[PBE0-D3(BJ)] gas-phase reaction SiMe3(NHMe) → SiHMe3 + HN=CH2: magnitude of the transition state's imaginary frequency = 622 cm-1, C-H distance in the transition state (breaking bond) = 1.430 Å, Si-N distance in the transition state (breaking bond) = 2.220 Å, Si-H distance in the transition state (forming bond) = 1.637 Å
[PBE0-D3(BJ)] gas-phase reaction As(NEt2)3 → AsH(NEt2)2 + EtN=CHMe: magnitude of the transition state's imaginary frequency = 345 cm-1, C-H distance in the transition state (breaking bond) = 2.187 Å, As-N distance in the transition state (breaking bond) = 2.102 Å, As-H distance in the transition state (forming bond) = 1.860 Å
[PBE0-D3(BJ)] gas-phase reaction Ni(CH2CHCH2)Cp → NiHCp + CH2CCH2 (remark: a bond opens before this saddle, over an unknown barrier): magnitude of the transition state's imaginary frequency = 458 cm-1, C-H distance in the transition state (breaking bond) = 1.738 Å, Ni-C distance in the transition state (breaking bond) = 2.992 Å, Ni-H distance in the transition state (forming bond) = 1.436 Å
[PBE0-D3(BJ)] gas-phase reaction Sn(NMe2)4 + NH3 → Sn(NH2)(NMe2)3 + HNMe2: magnitude of the transition state's imaginary frequency = 1202 cm-1, N-H distance in the transition state (breaking bond) = 1.309 Å, Sn-N distance in the transition state (breaking bond) = 2.203 Å, N-H distance in the transition state (forming bond) = 1.272 Å, Sn-N distance in the transition state (forming bond) = 2.266 Å
[PBE0-D3(BJ)] gas-phase reaction Pt(dmap)2 + H2O → Pt(OH)(dmap) + Hdmap, dmap: 1-dimethylamino-2-propoxo: magnitude of the transition state's imaginary frequency = 569 cm-1, O-H distance in the transition state (breaking bond) = 1.177 Å, Pt-O distance in the transition state (breaking bond) = 2.487 Å, O-H distance in the transition state (forming bond) = 1.207 Å, Pt-O distance in the transition state (forming bond) = 2.487 Å
[ωB97M-V] gas-phase reaction GaI3 + NH3 → GaI2(NH2) + HI: magnitude of the transition state's imaginary frequency = 278 cm-1, N-H distance in the transition state (breaking bond) = 1.732 Å, Ga-I distance in the transition state (breaking bond) = 3.224 Å, I-H distance in the transition state (forming bond) = 1.696 Å, Ga-N distance in the transition state (forming bond) = 1.862 Å
[PBE0-D3(BJ)] the gas-phase reaction RuF5 + SiH4 → RuHF4 + SiH3F: magnitude of the transition state's imaginary frequency = 219 cm-1, Si-H distance in the transition state (breaking bond) = 1.707 Å, Ru-F distance in the transition state (breaking bond) = 1.954 Å, Ru-H distance in the transition state (forming bond) = 1.730 Å, F-Si distance in the transition state (forming bond) = 1.993 Å
[PBE0-D3(BJ)] the gas-phase reaction GaH2(OtBu) → GaH + tBuOH: magnitude of the transition state's imaginary frequency = 1458 cm-1, Ga-H distance in the transition state (breaking bond) = 1.643 Å, Ga-O distance in the transition state (breaking bond) = 1.974 Å, O-H distance in the transition state (forming bond) = 1.393 Å
[PBE0-D3(BJ)] gas-phase reaction Zr(iPr)(NMe2)3 → ZrH(NMe2)3 + propene: magnitude of the transition state's imaginary frequency = 187 cm-1, C-H distance in the transition state (breaking bond) = 1.904 Å, Zr-C distance in the transition state (breaking bond) = 2.588 Å, Zr-H distance in the transition state (forming bond) = 1.900 Å
[PBE0-D3(BJ)] the gas-phase reaction Sc(nPr)3 → ScH(nPr)2 + propene: magnitude of the transition state's imaginary frequency = 345 cm-1, C-H distance in the transition state (breaking bond) = 1.981 Å, Sc-C distance in the transition state (breaking bond) = 2.400 Å, Sc-H distance in the transition state (forming bond) = 1.883 Å
[PBE0-D3(BJ)] the gas-phase reaction Ti(tBu)Cl3 → TiHCl3 + Me2C=CH2: magnitude of the transition state's imaginary frequency = 278 cm-1, C-H distance in the transition state (breaking bond) = 1.746 Å, Ti-C distance in the transition state (breaking bond) = 2.571 Å, Ti-H distance in the transition state (forming bond) = 1.662 Å
[PBE0-D3(BJ)] gas-phase reaction In(OiPr) → In(OH) + propene: magnitude of the transition state's imaginary frequency = 1409 cm-1, C-H distance in the transition state (breaking bond) = 1.603 Å, O-C distance in the transition state (breaking bond) = 1.634 Å, O-H distance in the transition state (forming bond) = 1.112 Å
[PBE0-D3(BJ)] the gas-phase reaction GaMe2(iBu) → GaHMe2 + Me2C=CH2: magnitude of the transition state's imaginary frequency = 688 cm-1, C-H distance in the transition state (breaking bond) = 1.698 Å, Ga-C distance in the transition state (breaking bond) = 2.140 Å, Ga-H distance in the transition state (forming bond) = 1.671 Å
[PBE0-D3(BJ)] gas-phase reaction Si(NHEt)(OMe)3 → SiH(OMe)3 + HN=CHMe: magnitude of the transition state's imaginary frequency = 544 cm-1, C-H distance in the transition state (breaking bond) = 1.926 Å, Si-N distance in the transition state (breaking bond) = 1.900 Å, Si-H distance in the transition state (forming bond) = 1.640 Å
[PBE0-D3(BJ)] gas-phase reaction Rh(iPr-amd)(CO)2 + NH3 → Rh(NH2)(CO)2 + HiPr-amd, iPr-amd: N,N'-diisopropylacetamidinato: magnitude of the transition state's imaginary frequency = 1107 cm-1, N-H distance in the transition state (breaking bond) = 1.279 Å, Rh-N distance in the transition state (breaking bond) = 3.120 Å, N-H distance in the transition state (forming bond) = 1.281 Å, Rh-N distance in the transition state (forming bond) = 2.081 Å
[PBE0-D3(BJ)] gas-phase reaction Ge(iBu)Cl3 → GeHCl3 + Me2C=CH2: magnitude of the transition state's imaginary frequency = 616 cm-1, C-H distance in the transition state (breaking bond) = 1.899 Å, Ge-C distance in the transition state (breaking bond) = 2.043 Å, Ge-H distance in the transition state (forming bond) = 1.639 Å